Compound; Space group; Case; Theory; ²⁷Al CQ [MHz]; Voronoi atomic spin population ρ [electrons]
wurtzite AlN; P6_3mc, no. 186; (O_{N}–V_{N}) defect complex, charge -1, spin 1/2, about Cs symmetry, nucleus: Al with 3 N at 1.91 to 1.95 Å, 2.65 Å from the atom with the most spin, mean of 2 alike; DD-PBE0 on HSE06 geometries; 5.66; 0.196